Computed values

Formula	Space group	Case	Theory	Remark	Formation energy per atom relative to the parent bulk crystal at 0 K [eV per atom]	Excess energy per unit nominal surface area at 0 K [J m-2]
AuAl2	Fm-3m	free-standing 1.73 nm thick (111) film, 15 atomic layers, both faces Al-terminated and cut 0.87 Å above the next Au layer	r2SCAN meta-GGA	not checked against measurements	0.158	1.21
hexagonal IrAl₃	P6₃/mmc, hexagonal	free-standing 0.39 nm thick (0001) film, 3-layer slab, Al-terminated on both sides, surface layer 1.32 Å above the next Al/Ir layer before relaxation	PBEsol on rescaled r2SCAN geometries	not checked against measurements; run without spin, though it may be magnetic	0.884	1.79